Calculated properties

antiperovskite Mn3PdN (Pm-3m), (111) surface, ending in half a plane of N over Mn3Pd / DFT (r2SCAN) / directionally averaged tensile surface stress: 0.6 N/m
Ag2GaAlSe4 (I-4), Mg on Ga's site, in the growth that favours it most / r2SCAN+rVV10 with HSE06 band edges / formation energy (EF = Eg/2): 0.25 eV
orthorhombic PdEu₂H₄ (No. 62), (001)-oriented surface, Eu-terminated, with 2 H beneath / DFT (r2SCAN) / shift of the outer Eu atoms toward the vacuum, relative to the slab midplane: -0.06 angstrom
Lu2Ge2O7 (P-1), Al on Ge's site, site 2i at 0.3 0.33 0.73 / r2SCAN with HSE06 band edges (remark: further charges may be stable) / E(0/1-) - E_VBM: 1.25 eV / E_CBM - E(0/1-): 4.05 eV
tetragonal KAgO (I4/mmm, tetragonal), neodymium substitutional on silver / DD-RSH-CAM (remark: further charges may be stable; 4f levels left out) / E(2+/1+) - E_VBM: 2.41 eV / E_CBM - E(2+/1+): 1.84 eV / E(1+/0) - E_VBM: 3.33 eV / E_CBM - E(1+/0): 0.92 eV
CaSn₀.₃₇₅Zr₀.₆₂₅O₃ (No. 62), randomly substituted solid solution / DFT (r2SCAN) / mean nearest-neighbour Sn–O distance: 2.07 angstrom / mean nearest-neighbour Zr–O distance: 2.10 angstrom
monoclinic HfO2 (P21/c), N on O's site next to Si on Hf's site / PBE0 (remark: N_O–Si_Hf(+5) can rearrange into a lower defect) / binding energy of the complex for N_O⁴⁺ + Si_Hf¹⁺ ⇌ (N_O–Si_Hf)⁵⁺ (positive = bound): 2.00 eV
chalcopyrite AgGaS2 (I-42d), Ga on S's site / r2SCAN with HSE06 band edges (remark: further charges may be stable) / emission linewidth at 300 K for hole capture by the 0 charge state: 0.28 eV
triclinic Cu₂C₃S₃ (No. 2), (100)-oriented surface, terminated by half a layer of Cu, with S beneath / DFT (r2SCAN) / shift of the outer Cu atoms toward the vacuum, relative to the slab midplane: -1.32 angstrom
cubic TiSrO₃ (No. 221), Ru-on-Sr substitution (Ru_Sr) / r2SCAN with HSE06 band edges (remark: further charges may be stable; The perfect crystal gains by a distortion that a defect or a carrier set off in the larger supercell, so it is probably unstable at 0 K, and these numbers are for the undistorted form) / number of unpaired spins in charge state +3: 1 / number of unpaired spins in charge state +1: 1 / number of unpaired spins in charge state 0: 0.00 / number of unpaired spins in charge state -2: 0.00
orthorhombic ZnErCsSe₃ (No. 63), Ba-on-Cs substitution (Ba_Cs), Δμ at the growth limit of lowest defect ΔHf / r2SCAN+rVV10 with HSE06 band edges / formation energy (EF = Eg/2): 0.53 eV
NH4CoPO4·H2O (Pmn21), (100) surface, ending in O over 2 H, from the bulk band edges / hybrid DFT (HSE06) / IP: 6.70 eV
tetragonal Ba₂TeF₂ (No. 139), (101)-oriented surface, terminated by half a layer of Te, with F beneath / r2SCAN+rVV10 / shift of the outer Te atoms toward the vacuum, relative to the slab midplane: -0.27 angstrom
Ca3Ga2P4 (C2/c), O on P's site, site 8f at 0.15 0.09 0.94 / r2SCAN with HSE06 band edges (remark: further charges may be stable) / E(1+/1-) - E_VBM: 0.92 eV / E_CBM - E(1+/1-): 0.77 eV
tetragonal Mn₂YBaO₅ (No. 123) / DFT (r2SCAN) / minimum Mn–O interatomic distance: 1.99 angstrom / minimum Y–O interatomic distance: 2.42 angstrom / minimum Ba–O interatomic distance: 2.78 angstrom
orthorhombic ZnCu₂GeSe₂S₂ (No. 31), Ge vacancy defect (Vac_Ge), Δμ at the growth limit of lowest defect ΔHf / r2SCAN with HSE06 band edges / formation energy in the +2 charge state with the Fermi level at the valence band maximum: 2.80 eV / formation energy in the -3 charge state with the Fermi level at the valence band maximum: 6.30 eV / formation energy in the -4 charge state with the Fermi level at the valence band maximum: 8.34 eV
hexagonal ZnS, (213̄0)-oriented surface, ZnS-terminated, with ZnS beneath / DFT (r2SCAN) / specific surface energy: 0.51 J m⁻²
monoclinic PtP₂S₆ (No. 5), As-on-S substitution (As_S), direct coordinates 0.24 0.16 0.24, Wyckoff symbol 4c / hybrid DFT (HSE06) / E(1+/0) - E_VBM: 0.47 eV / E_CBM - E(1+/0): 1.44 eV
triclinic In₄Bi₃S₁₀ (No. 2), S vacancy defect (Vac_S), 2i position, fractional coordinates 0.37, 0.52, 0.9 / hybrid DFT (HSE06) (remark: further charges may be stable) / E(4+/0) - E_VBM: 0.73 eV / E_CBM - E(4+/0): 0.85 eV / E(0/2-) - E_VBM: 0.98 eV / E_CBM - E(0/2-): 0.60 eV
tetragonal GaSr₂BaO₄F (No. 140), F vacancy defect (Vac_F), Δμ at the growth limit of lowest defect ΔHf / r2SCAN with HSE06 band edges / formation energy (EF = Eg/2): 0.26 eV
orthorhombic Cu₂CsBr₃ (No. 63), (010)-oriented surface, terminated by half a layer of Cu, with 2 Br beneath, from the bulk band edges / r2SCAN+rVV10 / IP: 5.15 eV
rhombohedral NdTlS₂ (No. 166), native S interstitial (Sᵢ), Δμ at the growth limit of lowest defect ΔHf / r2SCAN+rVV10 with HSE06 band edges (remark: further charges may be stable) / formation energy (EF = Eg/2): 1.34 eV
tetragonal MnSi₂ (No. 123), (001)-oriented surface, Si-terminated, with Mn beneath / DFT (r2SCAN) / directionally averaged tensile surface stress: 1.5 N/m
monoclinic CdAg₄Si₂S₇ (No. 9), Sr-on-Ag substitution (Sr_Ag), Wyck. 4a, frac. coords. 0 0.1 0, most defect-favoring growth limit / r2SCAN with HSE06 band edges / formation energy in the +1 charge state with the Fermi level at the valence band maximum: 0.03 eV / formation energy in the -1 charge state with the Fermi level at the valence band maximum: 4.28 eV